Computed values

When an As atom (bonded to 3 Ru of the surface) of reacted AsH3 (split into As (on Ru) and 3 × H (on Ru)) on 0.25 ML O(hcp)/Ru(0001)-(2×2) (coverage = 0.99/nm2) is calculated with r2SCAN+rVV10 (remark: other products may be lower), the shortest bond length As-Ru (to the surface) is 2.40 Å, the longest bond length As-Ru (to the surface) is 2.46 Å and the height above the adsorbate-free surface's top heavy atom is 0.8 Å.